| crystal | system | theory | remark | result |
|---|---|---|---|---|
| amorphous 2:1:1 indium-gallium-zinc oxide | O atom (bonded to 3 In and 1 Zn at 2.04 to 2.16 Å), quenched, defect-free, sample ID 2 | r²SCAN | such values missed their lab check; a learned potential made the glass | ¹⁷O quadrupolar coupling constant C_Q -3.37 MHz; asymmetry parameter η of the electric field gradient tensor 0.84 |
| 3C-carborundum | Mn incorporated on the C sublattice, q = +2, spin moment 3 μB, Mn relaxed off-site into an interstitial-vacancy-like configuration, defect density 1e20 cm⁻³, without phonon-carrier scattering | PBEsol (partly with r²SCAN force constants) + T-matrix and Boltzmann transport | the same calculation in r2SCAN missed its lab check on dopants that give free carriers; the defect's scattering is probably a little low; leaves out scattering by the defect's spin or reorientation; may not be converged in the phonon mesh; from a small supercell, whose images affect the defect strongly | lattice thermal conductivity κ_L at 300 K for a boundary mean free path of 20 nm 24.9 W/(m K); lattice thermal conductivity κ_L at 300 K for a boundary mean free path of 100 nm 46.3 W/(m K); lattice thermal conductivity κ_L at 300 K for a boundary mean free path of 1000 nm 69.7 W/(m K) |
| clean a-InGaZnO4 slab | C atom (bonded to 2 H, C and Al; C-C 1.53 Å, C-Al 1.96 Å) of intact adsorbed AlEt3, θ = 0.86 nm⁻² | r²SCAN on r²SCAN+rVV10 geometries | one small patch, and a learned potential made the glass; at best metastable, as a reacted form is lower | Bader effective charge of carbon in the ground state -0.61 e; Bader charge on core-ionised C, counting the hole's positive charge -1.30 e; core-hole-induced increase in the adsorbate's Bader electron count (overestimates CT) 0.14 |
| aqueous cleavage of the Sb-O bond of Sb(OH)2-OSb(OH)2 (a cluster model of the native oxide of a III-V compound of Sb) by F⁻ | associative attack at 1 molar etchant, with 3 more water molecules included explicitly | LC-ωPBE-D3(BJ)/SMD//B3LYP-D4 | this method missed its lab check; the change with temperature is unreliable | log10(k_Eyring/s⁻¹) per bond at 80 °C with 1 mol/L etchant 0.8 |